{"formula": "Ba3ZrSn2O9", "sg": "P4/mmm", "case": "+1.2% biaxial strain in the (001) plane", "xc": "rigid-ion Morse (force field)", "atomic volume [A^3/atom]": 14.5}
{"formula": "Mg3ZnO4", "sg": "C2/m", "case": "+0.5% biaxial strain in the (001) plane", "xc": "rigid-ion Morse (force field)", "atomic volume [A^3/atom]": 9.5}